Simulation summary

compound; system; method; remark; full width at half maximum of the emission band at 0 K for hole capture at charge -2 [eV]
baddeleyite-type HfO2; hafnium-site cobalt, total spin moment of 4 μB in the -1 charge state and 3 μB in the -2 charge state; r²SCAN; "the host also self-traps holes; such values missed their lab check"; 0.48